{"compound": "GaSb", "space_group": "F-43m", "system": "in tension along [110], other stresses relaxed", "method": "DFT (r2SCAN)", "true tensile stress (at 1% tensile strain) [GPa]": 0.86, "true tensile stress (at 2.5% tensile strain) [GPa]": 2.06, "true tensile stress (at 5% tensile strain) [GPa]": 3.86, "true tensile stress (at 7.5% tensile strain) [GPa]": 5.35, "true tensile stress (at 10% tensile strain) [GPa]": 6.62, "true tensile stress (at 12.5% tensile strain) [GPa]": 7.63}
{"compound": "HfO2", "space_group": "Pca2_1, No. 29", "system": "polar orthorhombic cell, lattice parameters b < c < a, [001] uniaxial tension, remaining stresses fully relaxed", "method": "DFT (PBEsol)", "true tensile stress (at 1% tensile strain) [GPa]": 3.38, "true tensile stress (at 2.5% tensile strain) [GPa]": 8.48, "true tensile stress (at 5% tensile strain) [GPa]": 16.7, "true tensile stress (at 7.5% tensile strain) [GPa]": 23.6, "true tensile stress (at 8.8% tensile strain) [GPa]": 25.5, "true tensile stress (at 9.2% tensile strain) [GPa]": 25.8}
{"compound": "InP", "space_group": "F-43m, No. 216", "system": "ordered alloy with Si substituting for 1 of 8 In atoms, In7SiP8 (F-43m), uncharged cell, stretched in the [111] direction with all other strains free to relax", "method": "DFT (r2SCAN)", "true tensile stress (at 1% tensile strain) [GPa]": 0.72, "true tensile stress (at 2.5% tensile strain) [GPa]": 1.90, "true tensile stress (at 5% tensile strain) [GPa]": 4.13, "true tensile stress (at 7.5% tensile strain) [GPa]": 6.30, "true tensile stress (at 10% tensile strain) [GPa]": 8.33, "true tensile stress (at 12.5% tensile strain) [GPa]": 10.0}
{"compound": "CdS", "space_group": "P6_3mc, No. 186", "system": "B4 structure, tensile axis ∥ [0001], uniaxial stress state", "method": "DFT (PBEsol)", "true tensile stress (at 1% tensile strain) [GPa]": 0.67, "true tensile stress (at 2.5% tensile strain) [GPa]": 1.72, "true tensile stress (at 5% tensile strain) [GPa]": 3.55, "true tensile stress (at 7.5% tensile strain) [GPa]": 5.46, "true tensile stress (at 10% tensile strain) [GPa]": 7.33, "true tensile stress (at 12.5% tensile strain) [GPa]": 9.06}
{"compound": "Cu", "space_group": "Fm-3m", "system": "ordered alloy with Ca on 1 of 16 Cu sites, neutral Cu15Ca cell of symmetry Im-3m, in tension along [110], other stresses relaxed", "method": "RPBE", "true tensile stress (at 1% tensile strain) [GPa]": 0.83, "true tensile stress (at 2.5% tensile strain) [GPa]": 1.70, "true tensile stress (at 5% tensile strain) [GPa]": 2.39, "true tensile stress (at 6.2% tensile strain) [GPa]": 2.50, "true tensile stress (at 7.5% tensile strain) [GPa]": 2.43, "true tensile stress (at 10% tensile strain) [GPa]": 1.87}
{"compound": "BeTe", "space_group": "F-43m", "system": "in tension along [100], other stresses relaxed", "method": "DFT (PBEsol)", "remark": "past the first instability in r2SCAN", "true tensile stress (at 30% tensile strain) [GPa]": 21.3, "true tensile stress (at 32.5% tensile strain) [GPa]": 22.4, "true tensile stress (at 35% tensile strain) [GPa]": 23.3, "true tensile stress (at 37.5% tensile strain) [GPa]": 23.9, "true tensile stress (at 40% tensile strain) [GPa]": 24.4, "true tensile stress (at 42.5% tensile strain) [GPa]": 24.6}
{"compound": "Ru", "space_group": "P6_3/mmc, No. 194", "system": "ordered alloy with Mn substituting for 1 of 16 Ru atoms, Ru15Mn (P-6m2), uncharged cell, stretched in the [0001] direction with all other strains free to relax", "method": "RPBE", "true tensile stress (at 1% tensile strain) [GPa]": 4.79, "true tensile stress (at 2.5% tensile strain) [GPa]": 11.5, "true tensile stress (at 5% tensile strain) [GPa]": 21.3, "true tensile stress (at 7.5% tensile strain) [GPa]": 29.2, "true tensile stress (at 8.8% tensile strain) [GPa]": 31.7, "true tensile stress (at 10% tensile strain) [GPa]": 32.5}
{"compound": "La2O3", "space_group": "P-3m1", "system": "A-type structure, in tension along [2-1-10], other stresses relaxed", "method": "RPBE", "true tensile stress (at 1% tensile strain) [GPa]": 0.45, "true tensile stress (at 2.5% tensile strain) [GPa]": 1.12, "true tensile stress (at 5% tensile strain) [GPa]": 2.39}